Formula, Case, Theory, Remark, Harmonic wavenumber [cm-1]
(101) surface of α-cristobalite SiO2 with 4.9 Q³ silanols/nm², "band of the torsion of OH bonded to Si (one mode per cell) at the reacting site before the step O-HfCl3* + HCOOH → O-HfCl2(O2CH)* + HCl (earlier: HfCl4 binds at O-H and loses Cl as HCl), supercell cross-section 1.6 nm²", PBEsol, such values missed their lab check in r2SCAN+rVV10, 529